First-principles data

PBE0-D3(BJ)//ωB97X-D3(BJ) predicts that the gas-phase reaction e + GaOCl → GaO + Cl⁺ + 2e (remark: not checked against measurements) has a reaction threshold energy from thermochemistry at 0 K of 16.60 eV.
rev-vdW-DF2 on r²SCAN+rVV10 geometries predicts that one sodium atom on an unsupported 1T-phase PtS2 monolayer with one sulfur vacancy on the upper side (remark: not checked against measurements) has a penetration barrier from above, relative to the landing site of 3.23 eV and an energy barrier for penetration through the sheet from below, measured from the landing site of 3.10 eV.
r2SCAN predicts that an O atom (neighbours Ga at 2.01 Å (which has 5 O), In at 2.03 Å (4 O), In at 2.27 Å (5 O), In at 2.27 Å (5 O); 2.59 Å from the defect) at an O vacancy (charge 0; the missing O was bonded to 4 In; nearest metals In at 1.7 Å, In at 1.9 Å, In at 2.4 Å, In at 2.7 Å and In at 3.6 Å) in amorphous In-Ga-Zn oxide (In:Ga:Zn = 2:1:1) (remark: not checked against measurements; a learned potential made the glass; with the core hole its sign may differ) has a ΔE_B(O 1s, initial state) with respect to the pristine-film O average of 0.62 eV and an initial-state oxygen 1s core-electron binding energy minus that of the same atom without the defect of 0.54 eV.
r²SCAN+rVV10 predicts that the reaction O-H* + O-GaEt2* → (O)2GaEt* + C2H6 (later ligand exchange; following O-H* + GaEt3 → O-GaEt2* + C2H6; the grafted Ga is bonded to one O and one OH of the surface) on amorphous SiO2 with a surface OH concentration of 4.1 per nm² (1.45 nm² supercell) (remark: not checked against measurements; one patch of a glass that a learned potential made) has a ΔE to the non-interacting products (reaction energy) of -0.29 eV, a ΔE(ads. products), pre-desorption reaction energy of -0.57 eV and an energy of desorption of the gaseous product of 0.28 eV.
HSE06-D3(BJ)//r²SCAN+rVV10 with a ωB97M-V cluster correction predicts that the etch step (*Si)3SiH + I(g) → (*Si)3Si• + HI(g) (I• taking H) on Si(111), with one H on each top Si atom (1.15 nm² cell) (remark: not checked against measurements; the product is barely a minimum; without the halogen atom's spin-orbit coupling) has an E(adsorbed products) − E(separated reactants) of 0.00 eV.
HSE06 on r²SCAN+rVV10 geometries gives a free-standing (100) film of 6 cation layers cut from polar orthorhombic (Pca21) ZrO2 (polar axis c, 2×1 cell, bare) (remark: not checked against measurements; the k-mesh can miss a band edge) a mean ionization potential (IP) of the top and bottom surfaces of 8.30 eV, an electron affinity averaged over both surfaces of 3.19 eV and a theoretical energy band gap (counting any surface states) of 5.1 eV.
r2SCAN gives an O atom (bonded to 1 In, 1 Ga and 1 Zn; 3.72 Å from the defect) at interstitial H (charge +1; as a hydroxyl; nearest metals Ga at 2.4 Å, Ga at 2.6 Å, In at 2.7 Å, In at 2.8 Å and In at 2.8 Å) in amorphous form of InGaZnO4 (remark: such values missed their lab check; a learned potential made the glass) a NQCC C_Q for ¹⁷O of 4.62 MHz and a quadrupolar asymmetry of 0.65.
HSE06 gives substitutional rhenium on the germanium site in zinc-blende GeSi in F-43m (remark: spin-orbit coupling matters here, and is left out; less sure for a partly filled d or f shell) a (0/−) acceptor level above the valence band of 0.10 eV and a (0/−) acceptor level below the conduction band of 0.99 eV.
transition-state theory with Eckart tunneling on ωB97M-V//ωB97X-D3(BJ) predicts that the gas-phase reaction HfCp2Cl2 + cyclo[NHSiH2NHSiH2] → Hf(NHSiH2NHSiH2(cyclo[CHCHCHCHCH]))CpCl2 (second reactant: a molecular model of a silazane ring of two Si; surface modeled: silicon nitride) (remark: not checked against measurements; a structure keeps a stray imaginary mode) has a log10(k_∞/k_coll) at 100 °C of -20.6, a log10(k_∞/k_coll) at 200 °C of -17.7, a log10(k_∞/k_coll) at 300 °C of -15.8 and a log10(k_∞/k_coll) at 400 °C of -14.4.
r²SCAN ΔSCF gives a gallium vacancy adjacent to substitutional fluorine on the oxygen site in beta-Ga2O3 (charge -2, on the Ga site with 4 O at 1.84 to 1.87 Å, the Ga site with 4 O at 1.84 to 1.87 Å, the Ga site with 4 O at 1.84 to 1.87 Å and the O site with 3 Ga at 1.84 to 1.94 Å, atom: Ga with 6 O at 1.92 to 2.04 Å, part of the defect) (remark: such values missed their lab check, which had only other elements) a Ga 2p core-level binding energy shift relative to the average over Ga sites in the perfect crystal of -0.82 eV, a Ga 2p BE shift due to initial-state effects, relative to the pristine bulk value averaged over Ga sites of -0.85 eV and a final-state contribution to the Ga 2p core-level shift relative to the average over Ga sites in the perfect crystal of 0.03 eV.
CCSD(T)//PBE0-D3(BJ) gives the gas-phase reaction [Ga(NH2)]2 → 2 Ga(NH2) (remark: not checked against measurements) a ΔH_diss at 298 K of 82.6 kJ mol⁻¹.
PBEsol predicts that Cl substituting for Al at the Σ3 (111)[1-10] symmetric tilt grain boundary in CsCl-type NiAl (one solute atom per 0.57 nm²) (remark: not checked against measurements) has an impurity segregation energy at the most favourable site with respect to a substitutional lattice site in bulk NiAl (negative = exothermic) of -0.86 eV.